amorphous Ta60Si40 oxide | r2SCAN+rVV10 (remark: a learned potential made the glass; this method failed its lab check; its conductivities tend to be low) | vibrational thermal conductivity at 100 K in the Allen–Feldman model: 0.339 W/m·K | vibrational thermal conductivity at 150 K in the Allen–Feldman model: 0.449 W/m·K | vibrational thermal conductivity at 200 K in the Allen–Feldman model: 0.526 W/m·K | vibrational thermal conductivity at 250 K in the Allen–Feldman model: 0.584 W/m·K | vibrational thermal conductivity at 400 K in the Allen–Feldman model: 0.691 W/m·K | vibrational thermal conductivity at 500 K in the Allen–Feldman model: 0.731 W/m·K
non-crystalline Ti$_{0.74}$Nb$_{0.2}$Ta$_{0.06}$O$_{2.13}$ | r2SCAN+rVV10 (remark: a learned potential made the glass; this method failed its lab check; its conductivities tend to be low) | vibrational thermal conductivity at 100 K in the Allen–Feldman model: 0.485 W/m·K | vibrational thermal conductivity at 150 K in the Allen–Feldman model: 0.714 W/m·K | vibrational thermal conductivity at 200 K in the Allen–Feldman model: 0.881 W/m·K | vibrational thermal conductivity at 250 K in the Allen–Feldman model: 1.00 W/m·K | vibrational thermal conductivity at 400 K in the Allen–Feldman model: 1.20 W/m·K | vibrational thermal conductivity at 500 K in the Allen–Feldman model: 1.26 W/m·K
non-crystalline Sb$_{24}$Se$_{37}$Te$_{39}$ | r2SCAN+rVV10 (remark: a learned potential made the glass; this method failed its lab check; its conductivities tend to be low) | vibrational thermal conductivity at 600 K in the Allen–Feldman model: 0.156 W/m·K
non-crystalline Si$_{0.55}$Ge$_{0.19}$Nb$_{0.15}$Ga$_{0.11}$O$_{2.02}$ | r2SCAN+rVV10 (remark: a learned potential made the glass; this method failed its lab check; its conductivities tend to be low) | vibrational thermal conductivity at 600 K in the Allen–Feldman model: 0.782 W/m·K
amorphous Si55C45 at 2.680 g/cm³ | r2SCAN+rVV10 (remark: a learned potential made the glass; this method failed its lab check; its conductivities tend to be low) | vibrational thermal conductivity at 600 K in the Allen–Feldman model: 1.41 W/m·K
non-crystalline Zr$_{0.7}$Y$_{0.21}$Hf$_{0.09}$O$_{1.895}$ | r2SCAN+rVV10 (remark: a learned potential made the glass; this method failed its lab check; its conductivities tend to be low) | vibrational thermal conductivity at 100 K in the Allen–Feldman model: 0.478 W/m·K | vibrational thermal conductivity at 150 K in the Allen–Feldman model: 0.679 W/m·K | vibrational thermal conductivity at 200 K in the Allen–Feldman model: 0.820 W/m·K | vibrational thermal conductivity at 250 K in the Allen–Feldman model: 0.916 W/m·K | vibrational thermal conductivity at 400 K in the Allen–Feldman model: 1.06 W/m·K | vibrational thermal conductivity at 500 K in the Allen–Feldman model: 1.11 W/m·K
non-crystalline Nb$_{0.5}$Ta$_{0.5}$O$_{2.5}$ | r2SCAN+rVV10 (remark: a learned potential made the glass; this method failed its lab check; its conductivities tend to be low) | vibrational thermal conductivity at 600 K in the Allen–Feldman model: 0.823 W/m·K
non-crystalline Ti$_{0.58}$Hf$_{0.37}$Ge$_{0.05}$O$_2$ | r2SCAN+rVV10 (remark: a learned potential made the glass; this method failed its lab check; its conductivities tend to be low) | vibrational thermal conductivity at 600 K in the Allen–Feldman model: 1.14 W/m·K
non-crystalline Ge$_{29}$Se$_{36}$Si$_{35}$ | r2SCAN+rVV10 (remark: a learned potential made the glass; this method failed its lab check; its conductivities tend to be low) | vibrational thermal conductivity at 100 K in the Allen–Feldman model: 0.201 W/m·K | vibrational thermal conductivity at 150 K in the Allen–Feldman model: 0.223 W/m·K | vibrational thermal conductivity at 200 K in the Allen–Feldman model: 0.234 W/m·K | vibrational thermal conductivity at 250 K in the Allen–Feldman model: 0.240 W/m·K | vibrational thermal conductivity at 400 K in the Allen–Feldman model: 0.247 W/m·K | vibrational thermal conductivity at 500 K in the Allen–Feldman model: 0.248 W/m·K
non-crystalline Si$_{0.81}$P$_{0.19}$O$_{2.095}$ | r2SCAN+rVV10 (remark: a learned potential made the glass; this method failed its lab check; its conductivities tend to be low) | vibrational thermal conductivity at 100 K in the Allen–Feldman model: 0.420 W/m·K | vibrational thermal conductivity at 150 K in the Allen–Feldman model: 0.583 W/m·K | vibrational thermal conductivity at 200 K in the Allen–Feldman model: 0.699 W/m·K | vibrational thermal conductivity at 250 K in the Allen–Feldman model: 0.784 W/m·K | vibrational thermal conductivity at 400 K in the Allen–Feldman model: 0.940 W/m·K | vibrational thermal conductivity at 500 K in the Allen–Feldman model: 0.998 W/m·K
non-crystalline La$_{0.85}$Al$_{0.15}$O$_{1.5}$ | r2SCAN+rVV10 (remark: a learned potential made the glass; this method failed its lab check; its conductivities tend to be low) | vibrational thermal conductivity at 600 K in the Allen–Feldman model: 0.776 W/m·K
non-crystalline Si$_{0.52}$Al$_{0.48}$O$_{1.76}$ | r2SCAN+rVV10 (remark: a learned potential made the glass; this method failed its lab check; its conductivities tend to be low) | vibrational thermal conductivity at 600 K in the Allen–Feldman model: 1.22 W/m·K
non-crystalline B$_{52}$C$_{48}$ (mass density 2.981 g cm⁻³) | r2SCAN+rVV10 (remark: a learned potential made the glass; the glass is under strong stress; this method failed its lab check; its conductivities tend to be low) | vibrational thermal conductivity at 100 K in the Allen–Feldman model: 0.476 W/m·K | vibrational thermal conductivity at 150 K in the Allen–Feldman model: 0.924 W/m·K | vibrational thermal conductivity at 200 K in the Allen–Feldman model: 1.37 W/m·K | vibrational thermal conductivity at 250 K in the Allen–Feldman model: 1.75 W/m·K | vibrational thermal conductivity at 400 K in the Allen–Feldman model: 2.53 W/m·K | vibrational thermal conductivity at 500 K in the Allen–Feldman model: 2.82 W/m·K
amorphous Al69Zr16Ti10Hf5 oxide | r2SCAN+rVV10 (remark: a learned potential made the glass; this method failed its lab check; its conductivities tend to be low) | vibrational thermal conductivity at 100 K in the Allen–Feldman model: 0.472 W/m·K | vibrational thermal conductivity at 150 K in the Allen–Feldman model: 0.739 W/m·K | vibrational thermal conductivity at 200 K in the Allen–Feldman model: 0.947 W/m·K | vibrational thermal conductivity at 250 K in the Allen–Feldman model: 1.10 W/m·K | vibrational thermal conductivity at 400 K in the Allen–Feldman model: 1.36 W/m·K | vibrational thermal conductivity at 500 K in the Allen–Feldman model: 1.45 W/m·K
non-crystalline HfMgZrSiO$_x$N$_y$ (Hf:Mg:Zr:Si = 62:17:15:6, O:N = 89:11) | r2SCAN+rVV10 (remark: a learned potential made the glass; this method failed its lab check; its conductivities tend to be low) | vibrational thermal conductivity at 100 K in the Allen–Feldman model: 0.386 W/m·K | vibrational thermal conductivity at 150 K in the Allen–Feldman model: 0.538 W/m·K | vibrational thermal conductivity at 200 K in the Allen–Feldman model: 0.653 W/m·K | vibrational thermal conductivity at 250 K in the Allen–Feldman model: 0.737 W/m·K | vibrational thermal conductivity at 400 K in the Allen–Feldman model: 0.873 W/m·K | vibrational thermal conductivity at 500 K in the Allen–Feldman model: 0.915 W/m·K
non-crystalline Bi$_{0.5}$Ta$_{0.5}$O$_2$ | r2SCAN+rVV10 (remark: a learned potential made the glass; this method failed its lab check; its conductivities tend to be low) | vibrational thermal conductivity at 600 K in the Allen–Feldman model: 0.662 W/m·K